When La2Pt6Al in P-3m1, no. 164 is calculated with r²SCAN, the volume-specific absorption cross-section σ_abs/V of a small sphere in H₂O (400–700 nm) is 12 μm²/μm³ and the volume-specific absorption cross-section σ_abs/V of a small sphere in H₂O (700–1350 nm) is 4.9 μm²/μm³.
We ran r²SCAN+rVV10 on the 121Sb nuclear gamma resonance (NGR) spectrum of SbSeCl9 in P21/m, no. 11 and found that its mean IS (vs. InSb) is 4.61 mm/s.
We ran r²SCAN on La2Ni4BiSb3 in P-4m2, no. 115 and found that its interband ε2 at 0.5 eV is 70, its interband ε2 at 0.75 eV is 37, its interband ε2 at 1 eV is 26, its interband ε2 at 1.25 eV is 18, its interband ε2 at 1.5 eV is 16 and its interband ε2 at 2 eV is 16.
When BaZnGa in P-1, no. 2 is calculated with r²SCAN, the average Bader charge of Ba is 1.21 e, the average Bader charge of Zn is -0.51 e and the average Bader charge of Ga is -0.70 e.
When NaTlBeF4 in P21/m is calculated with HSE06, the calculated VBM–CBM gap is 5.91 eV.
We ran r²SCAN on Sr2Pd9Sn4 in P-3m1, no. 164 and found that its orbital-resolved DOS at EF for Sr 4d (eV⁻¹ per Sr atom) is 0.37, its orbital-resolved DOS at EF for Pd 4d (eV⁻¹ per Pd atom) is 0.28, its orbital-resolved DOS at EF for Sn 5s (eV⁻¹ per Sn atom) is 0.061 and its orbital-resolved DOS at EF for Sn 5p (eV⁻¹ per Sn atom) is 0.52.
We ran r²SCAN on V11Ir in Immm, no. 71 and found that its perceptual lightness L* is 80, its CIE a* is 0.00, its CIE b* is 3 and its CIELAB chroma is 3.
When C6H4CsNO3 in P21/c, no. 14 is calculated with r²SCAN+rVV10, the energy separation ΔE to the next valence band is 0.00 eV.
When Ag2SnSbS4 in Pmn21, no. 31 is calculated with r²SCAN+rVV10, the ρλ along the worst axis is 25.3 ×10⁻¹⁶ Ω m².
We ran r²SCAN+rVV10 on Fr2BeTe2 in Ibam, no. 72 and found that its Te 5s electron count per atom (filled states) is 1.7, its mean energy of the filled tellurium 5s states measured from the valence band edge is -10.00 eV, its Te 5p electron count per atom (filled states) is 4.8 and its mean energy of the filled tellurium 5p states measured from the valence band edge is -1.34 eV.
We ran r²SCAN on Ba4YNb3O12 in Im-3m and found that its O 2p electron count per atom (filled states) is 5.0 and its mean energy of the filled oxygen 2p states measured from the Fermi level is -5.23 eV.
We ran r²SCAN on Ba2Au5Sn3 in Ibam, no. 72 and found that its average Bader volume per Ba atom is 26.6 Å3, its average Bader volume per Au atom is 27.0 Å3 and its average Bader volume per Sn atom is 23.2 Å3.
We ran r²SCAN + SOC on C5H4OS3 in P21/c, no. 14 and found that its SOC-induced valence-band spin splitting is 0.00 meV, its valence-band spin-splitting coefficient α is 0.00 eV Å, its spin-orbit-induced spin splitting in the conduction band is 0.00 meV and its conduction-band spin-splitting coefficient α is 0.00 eV Å.
When Sc2PtSn in P21/m, no. 11 is calculated with r²SCAN, the interband ε2 at 3 eV is 10 and the interband ε2 at 5 eV is 11.
We ran r²SCAN+rVV10 on BiCu2GaSe4 in I-42m, no. 121 and found that its DOS effective mass md* of the conduction band is 0.65 m0, its effective DOS Nc (T = 300 K) is 1.3e+19 cm^-3, its energy separation between the two lowest conduction bands is 0.79 eV, its hole mass is 0.91 m0, its valence-band density-of-states effective mass is 2.8 m0 and its VB effective density of states at 300 K is 1.2e+20 cm^-3.
When CuAg2Zn5 in I4/mmm, no. 139 is calculated with r²SCAN, the interband ε2 at 0.5 eV is 41, the interband ε2 at 0.75 eV is 27, the interband ε2 at 1 eV is 8.0, the interband ε2 at 1.25 eV is 13, the interband ε2 at 1.5 eV is 13 and the interband ε2 at 2 eV is 15.
When C10H20O2Si in P-1, no. 2 is calculated with r²SCAN + SOC, the SOC-induced valence-band spin splitting is 0.00 meV, the valence-band spin-splitting coefficient α is 0.00 eV Å, the spin-orbit-induced spin splitting in the conduction band is 0.00 meV and the conduction-band spin-splitting coefficient α is 0.00 eV Å.
We ran r²SCAN on ZrPd5Ge in P4/mmm, no. 123 and found that its D(EF) is 0.25 per eV per atom.
We ran r²SCAN on Sr3Si4 in P42/mnm and found that its modulus of elasticity in shear is 26.2 GPa, its E is 64.9 GPa, its Poisson ratio is 0.24, its density ρ is 3.28 g/cc, its modulus of hydrostatic compression is 41.1 GPa and its universal elastic anisotropy (AU) is 0.33.
When Ti3TaC2 in R-3m, no. 166 is calculated with r²SCAN, the atomic volume is 13.4 Å³/atom.
We ran r²SCAN on Y2Ni4GaSi3 in P-4m2, no. 115 and found that its ε1 at 633 nm is -1.7 and its Im(ε) at 633 nm is 12.
When Ca2Pt2In3 in C2/m, no. 12 is calculated with r²SCAN, the average Bader volume per Ca atom is 14.4 Å3, the average Bader volume per Pt atom is 29.2 Å3 and the average Bader volume per In atom is 24.0 Å3.
We ran r²SCAN on Ta2O3(SeO3)2 in P21/c, no. 14 and found that its Ta 5d electron count per atom (filled states) is 2.3, its mean energy of the filled tantalum 5d states measured from the valence band edge is -3.84 eV, its Se 4p electron count per atom (filled states) is 2.0, its mean energy of the filled selenium 4p states measured from the valence band edge is -4.78 eV, its O 2p electron count per atom (filled states) is 4.9 and its mean energy of the filled oxygen 2p states measured from the valence band edge is -2.55 eV.
When Ba2Ag3AuZn4 in P-4m2, no. 115 is calculated with r²SCAN, the reflectance trough wavelength is 630 nm and the reflectivity at the dip is 65 %.